Simulation summary

Task: estimate the PBEsol result for CuAlGaS3Br (Cm) (+1.5% shear strain between [001] and [010]) (remark: doubtful).
Answer: static εr 8

Q: What does r2SCAN give for InAl₂GaBAs₅ (Cm) ((001)-plane biaxial strain: +2%)?
A: The lowest optical phonon frequency at Γ (imaginary shown as negative) is 58.83 cm^-1.

Task: estimate the r2SCAN result for Al₂BP₃ (P3m1) (pressure: 6 GPa).
Answer: volume per atom 17 Å³ per atom

Task: estimate the PBEsol result for Ta2O5 (C2/m) (+2% biaxial strain in the (100) plane, other dimensions held).
Answer: total energy per atom referenced to zero strain 8.511 meV atom⁻¹ and mean biaxial stress (tension positive) 3.703 GPa

Q: What does LDA give for ZnSn₃O₄ (Pmm2)?
A: The calculated bandgap energy is 0.4 eV.

Q: What does SevenNet-l3i5 (machine-learned potential) give for VAu₅ (P2/m) ((001)-plane biaxial strain: +0.75%)?
A: The highest zone-center phonon frequency of the computed cell is 168.4 cm^-1, the total energy per atom referenced to zero strain is 0.472 meV atom⁻¹ and the mean biaxial stress (tension positive) is 0.556 GPa.

Q: What does HSE06 give for NbVAu₂ (P4/mmm) ((110)-plane biaxial strain: -0.75%)?
A: The lowest optical phonon frequency at Γ (imaginary shown as negative) is 75.73 cm^-1.

Q: What does revM11 give for Ag₂ZnGeTe₄ (I4̄)?
A: The calculated Eg (direct) is 4.799 eV.